Simulation summary

With DFT-HSE06, we obtain for K6PaO6 in R-3 a calculated band gap of 0.76 eV.